Computed values

We ran DD-r²SCANH on Sc2AlF9 in P-3m1 and found that its computed electronic band gap is 13.5 eV.